| Formula | Case | Functional | Remark | Result |
|---|---|---|---|---|
| amorphous HfO$_{2}$ with 6.7 OH per 100 Å² of surface | reaction O-H* + HfCp(OMe)3 → O-Hf(OMe)3* + CpH (HfCp(OMe)3 = (cyclopentadienyl)trimethoxohafnium) at a full inhibitor layer of aniline (bound by aniline + OH* → C6H6N* + H2O; 4.2 per nm²), 1.19 nm² periodic slab model | rev-vdW-DF2//r²SCAN+rVV10 | not checked against measurements; from a constrained structure, not a true saddle; one patch of a glass that a learned potential made | apparent barrier (transition state vs. separated reactants) 3.13 eV; ΔE‡ (from the adsorbed state) 3.71 eV; transition-state energy difference between the inhibited and uninhibited surfaces (inhibited − uninhibited, each at its best site) 4.41 eV |
| TiN (100), bare | reaction [C7H8N]* + MoO2Cl2 → Cl* + [C7H8N]MoO2Cl at a full inhibitor layer of p-toluidine (bound by toluidine → C7H8N* + ½ H2; 5.6 per nm²), 1.78 nm² periodic slab model | r²SCAN+rVV10 | not checked against measurements; other bonds change too; the top may be a constrained point on the way into the layer | apparent barrier (transition state vs. separated reactants) 4.57 eV |
| clean W(110) | reaction W-[C4H11Si]* + HfCl4 → W-HfCl3* + [C4H11Si]Cl at a full inhibitor layer of butylsilane (bound by SiH3(nBu) → SiC4H11* + ½ H2; 4.7 per nm²), 1.48 nm² periodic slab model | r²SCAN+rVV10 | not checked against measurements; from a constrained structure, not a true saddle | apparent barrier (transition state vs. separated reactants) 2.72 eV; ΔE‡ (from the adsorbed state) 3.08 eV |
| amorphous SiO2 with 4.1 OH per nm² | reaction O-H* + CoCp(CO)2 → O-Co(CO)2* + CpH (CoCp(CO)2 = dicarbonyl(cyclopentadienyl)cobalt) at a full inhibitor layer of bis(dimethylamino)dimethylsilane (bound by SiMe2(NMe2)2 + H* → SiC4H12N* + C2H7N; 2.1 per nm²), 1.45 nm² cell | rev-vdW-DF2//r²SCAN+rVV10 | not checked against measurements; one patch of a glass that a learned potential made; the slab has a lower form | apparent barrier (transition state vs. separated reactants) 1.70 eV; ΔE‡ (from the adsorbed state) 2.30 eV; transition-state energy difference between the inhibited and uninhibited surfaces (inhibited − uninhibited, each at its best site) 0.54 eV; reaction energy with the products still adsorbed, referenced to the separated reactants 0.95 eV; ΔE$_{r}$ for non-interacting reactants going to non-interacting products 1.92 eV |